Calculated properties

cubic BZO [Pm3̄m, no. 221], uniaxial strain ∥ [001]: -1%; r²SCAN; ρ_calc: 6.212 g/cm^3; avg. NN distance rNN: 2.268 Å; minimum distance from O to its nearest neighbors: 2.082 Å; maximum first-shell O–neighbour separation r_max: 2.107 Å; mean transverse strain ε_trans: 0.215 %; vs observed: unstrained BaZrO3 (cubic, Pm-3m): density 6.26 g/cm³ (theoretical (X-ray) density)
Ag₅NaAu₂ [Cmmm, no. 65]; GGA-PBEsol; ρ_calc: 11.62 g/cm^3; avg. NN distance rNN: 2.869 Å; a-axis lattice constant: 5.771 Å; cell parameter along the b axis: 8.185 Å; lattice parameter c: 5.785 Å; average distance d_avg from Ag to the 12 nearest atoms: 2.889 Å
CdZn₂Mn₆V₃ [Cmmm, no. 65]; r²SCAN (remark: doubtful); ρ_calc: 6.819 g/cm^3; avg. NN distance rNN: 2.619 Å; a-axis lattice constant: 4.419 Å; cell parameter along the b axis: 13.26 Å; lattice parameter c: 6.031 Å; average distance d_avg from Zn to the 14 nearest atoms: 2.874 Å
Zn₃BeS₄ [P4̄3m, no. 215]; r²SCAN; ρ_calc: 3.805 g/cm^3; avg. NN distance rNN: 2.213 Å; a-axis lattice constant: 5.259 Å; mean Be-site bond distance (CN = 4): 2.147 Å
Al5P3Sb2 [I-4m2]; r²SCAN; ρ_calc: 3.289 g/cm^3; avg. NN distance rNN: 2.474 Å; a-axis lattice constant: 4.074 Å; lattice parameter c: 28.67 Å; mean Al-site bond distance (CN = 4): 2.494 Å
LaY2HfO [P4/mmm]; r²SCAN; ρ_calc: 7.198 g/cm^3; avg. NN distance rNN: 2.616 Å; a-axis lattice constant: 4.737 Å; lattice parameter c: 5.256 Å; mean Hf-site bond distance (CN = 12): 3.475 Å
CdZn₂Ge₃As₆ [C2, no. 5]; r²SCAN; ρ_calc: 5.372 g/cm^3; avg. NN distance rNN: 2.454 Å; a-axis lattice constant: 12.93 Å; cell parameter along the b axis: 5.684 Å; lattice parameter c: 8.129 Å; β (conventional cell): 109.6 deg
Ca4Zn2NiRu3 [Cm]; r²SCAN; ρ_calc: 5.369 g/cm^3; avg. NN distance rNN: 2.684 Å; a-axis lattice constant: 6.645 Å; cell parameter along the b axis: 9.218 Å; lattice parameter c: 6.631 Å; β (conventional cell): 96.01 deg
Fe₂ZrSi₂ [I4/mmm, no. 139]; GGA-PBEsol; ρ_calc: 6.419 g/cm^3; avg. NN distance rNN: 2.357 Å; a-axis lattice constant: 3.803 Å; lattice parameter c: 9.269 Å; mean Zr-site bond distance (CN = 18): 3.022 Å
CdLiCsO₂ [C2/m, no. 12]; HSE06; ρ_calc: 5.488 g/cm^3; avg. NN distance rNN: 2.257 Å; a-axis lattice constant: 11.54 Å; cell parameter along the b axis: 3.630 Å; lattice parameter c: 9.110 Å; β (conventional cell): 115.7 deg
Zr3SeS2H3Cl3 [Cm]; r2SCAN+D3(BJ); ρ_calc: 4.206 g/cm^3; avg. NN distance rNN: 2.323 Å; a-axis lattice constant: 6.082 Å; cell parameter along the b axis: 10.53 Å; lattice parameter c: 6.791 Å; β (conventional cell): 107.3 deg
PbHfSi₂O₈ [I4̄m2, no. 119]; r²SCAN; ρ_calc: 7.051 g/cm^3; avg. NN distance rNN: 1.718 Å; a-axis lattice constant: 6.655 Å; lattice parameter c: 6.060 Å; mean Pb-site bond distance (CN = 8): 2.258 Å
Mg2PbSnTe4 [Pmm2]; HSE06; ρ_calc: 6.126 g/cm^3; avg. NN distance rNN: 3.006 Å; a-axis lattice constant: 4.356 Å; cell parameter along the b axis: 6.276 Å; lattice parameter c: 8.775 Å; mean Te-site bond distance (CN = 6): 3.110 Å
ZrSnNa₂Se₂S₂ [P2/m, no. 10]; r²SCAN; ρ_calc: 4.218 g/cm^3; avg. NN distance rNN: 2.734 Å; a-axis lattice constant: 7.061 Å; cell parameter along the b axis: 3.967 Å; lattice parameter c: 7.123 Å; β (conventional cell): 109.5 deg
Ga₃W [Pmm2, no. 25]; r²SCAN; ρ_calc: 10.57 g/cm^3; avg. NN distance rNN: 2.733 Å; a-axis lattice constant: 2.775 Å; cell parameter along the b axis: 4.670 Å; lattice parameter c: 4.763 Å; mean Ga-site bond distance (CN = 12): 2.796 Å
B₄PN₃ [Imm2, no. 44]; r2SCAN+rVV10; ρ_calc: 2.223 g/cm^3; avg. NN distance rNN: 1.503 Å; a-axis lattice constant: 5.382 Å; cell parameter along the b axis: 6.952 Å; lattice parameter c: 4.641 Å; average distance d_avg from N to the 3 nearest atoms: 1.483 Å
Mg₆NPAs₂ [Fm3̄m, no. 225]; HSE06; ρ_calc: 3.155 g/cm^3; avg. NN distance rNN: 2.327 Å; a-axis lattice constant: 8.951 Å; mean As-site bond distance (CN = 12): 3.169 Å
Sr2CdB2O6 [C2/m]; HSE06; ρ_calc: 4.928 g/cm^3; avg. NN distance rNN: 1.678 Å; a-axis lattice constant: 9.297 Å; cell parameter along the b axis: 5.222 Å; lattice parameter c: 6.385 Å; β (conventional cell): 118.2 deg
chromium dioxide [R3m, no. 160]; r2SCAN+D3(BJ); ρ_calc: 4.897 g/cm^3; avg. NN distance rNN: 1.886 Å; a-axis lattice constant: 2.596 Å; lattice parameter c: 14.64 Å; mean Cr-site bond distance (CN = 6): 1.886 Å; vs observed: CrO2 (rutile, P42/mnm): density 4.89 g/cm³ (X-ray density)
H₂InBr₅ [P1, no. 1]; r2SCAN+D3(BJ); ρ_calc: 3.746 g/cm^3; avg. NN distance rNN: 1.919 Å; a-axis lattice constant: 5.429 Å; cell parameter along the b axis: 6.903 Å; lattice parameter c: 7.097 Å; average Br nearest-neighbor distance: 1.956 Å
CsHSe [Ama2, no. 40]; GGA-PBEsol; ρ_calc: 3.758 g/cm^3; avg. NN distance rNN: 2.121 Å; a-axis lattice constant: 9.414 Å; cell parameter along the b axis: 9.251 Å; lattice parameter c: 4.321 Å; mean Cs-site bond distance (CN = 4): 3.485 Å
SnMg₂Te₃ [P3̄m1, no. 164]; r²SCAN; ρ_calc: 5.341 g/cm^3; avg. NN distance rNN: 3.023 Å; a-axis lattice constant: 4.313 Å; lattice parameter c: 10.62 Å; mean Mg-site bond distance (CN = 6): 3.001 Å
SnSeTe [P3̄m1, no. 164]; rVV10; ρ_calc: 6.150 g/cm^3; avg. NN distance rNN: 2.958 Å; a-axis lattice constant: 4.251 Å; lattice parameter c: 11.23 Å; mean Sn-site bond distance (CN = 6): 2.989 Å
W3MoRu2 [Cmmm]; r²SCAN; ρ_calc: 15.50 g/cm^3; avg. NN distance rNN: 2.647 Å; a-axis lattice constant: 4.407 Å; cell parameter along the b axis: 13.47 Å; lattice parameter c: 3.066 Å; mean distance between the W site and its first-shell neighbors: 2.777 Å
TaIrPdNi [I-4m2]; r²SCAN; ρ_calc: 15.75 g/cm^3; avg. NN distance rNN: 2.707 Å; a-axis lattice constant: 3.874 Å; lattice parameter c: 7.562 Å; mean Pd-site bond distance (CN = 12): 2.717 Å
TaNb₂HfN₄ [P3m1, no. 156]; r²SCAN; ρ_calc: 11.50 g/cm^3; avg. NN distance rNN: 2.208 Å; a-axis lattice constant: 2.998 Å; lattice parameter c: 11.15 Å; mean Ta-site bond distance (CN = 6): 2.202 Å
MgCr2O5 [Cmcm]; r²SCAN; ρ_calc: 3.489 g/cm^3; avg. NN distance rNN: 1.788 Å; a-axis lattice constant: 3.600 Å; cell parameter along the b axis: 9.927 Å; lattice parameter c: 11.10 Å; mean distance between the Cr site and its first-shell neighbors: 1.642 Å
ZnCs₂SiTe₄ [I4̄2m, no. 121]; HSE06; ρ_calc: 4.766 g/cm^3; avg. NN distance rNN: 2.823 Å; a-axis lattice constant: 9.192 Å; lattice parameter c: 7.172 Å; mean Si-site bond distance (CN = 4): 2.536 Å
Ag₂RbH₂F [I4/mmm, no. 139]; r²SCAN; ρ_calc: 5.287 g/cm^3; avg. NN distance rNN: 2.027 Å; a-axis lattice constant: 3.664 Å; lattice parameter c: 15.08 Å; mean Ag-site bond distance (CN = 6): 2.525 Å
BiLu₃O₃ [C2/m, no. 12]; r²SCAN; ρ_calc: 10.52 g/cm^3; avg. NN distance rNN: 2.313 Å; a-axis lattice constant: 12.82 Å; cell parameter along the b axis: 3.800 Å; lattice parameter c: 11.51 Å; β (conventional cell): 118.3 deg
Pb₂SnSiO₈ [Immm, no. 71]; HSE06; ρ_calc: 8.115 g/cm^3; avg. NN distance rNN: 1.913 Å; a-axis lattice constant: 6.255 Å; cell parameter along the b axis: 6.704 Å; lattice parameter c: 6.726 Å; mean Pb-site bond distance (CN = 6): 2.136 Å
Pt6Te3Se [R3]; r²SCAN; ρ_calc: 13.11 g/cm^3; avg. NN distance rNN: 2.621 Å; a-axis lattice constant: 6.694 Å; lattice parameter c: 15.98 Å; mean Pt-site bond distance (CN = 8): 2.756 Å